Calculated properties

Measurements on unstrained SrO (Fm-3m) find an electron mass of 0.77 m_e (polaron, Hall mobility). optB86b-vdW predicts that rock salt strontium oxide (+2% biaxial strain in the (110) plane) has an electron effective mass of 0.52 m_e. r2SCAN predicts that Pb2SrTe3 in P-3m1, no. 164 has an electron effective mass of 0.20 m_e. PBEsol predicts that sodium zinc fluoride (NaZnF3) in R3c, no. 161 has an electron effective mass of 0.48 m_e. r2SCAN predicts that SrGeF6 in Fm-3m has an electron effective mass of 0.64 m_e. PBEsol+D3(BJ) gives LaH2I in R-3m, no. 166 an electron effective mass of 1.53 m_e. r2SCAN predicts that PtZnLa2O6 in C2/m, no. 12 (remark: doubtful) has an electron effective mass of 1.29 m_e. PBEsol predicts that CrMg3O6 in R3, no. 146 (remark: doubtful) has an electron effective mass of 2.42 m_e. rMS-RPBEl gives Ac2SiI2 in P-3m1, no. 164 an electron effective mass of 0.34 m_e.